{"formula": "Ga₅InAsP₂Sb₃", "sg": "Cm", "xc": "hybrid DFT (HSE06)", "remark": "doubtful: it includes the strain energy of another functional's geometry", "energy of mixing from InGa5As3Sb3 and InGa5P3Sb3 in the Cm structure [meV/atom]": -0.530}
{"formula": "Ga₅InAs₂PSb₃", "sg": "Cm", "xc": "DFT-LDA", "remark": "doubtful: it includes the strain energy of another functional's geometry", "energy of mixing from InGa5As3Sb3 and InGa5P3Sb3 in the Cm structure [meV/atom]": 2.956}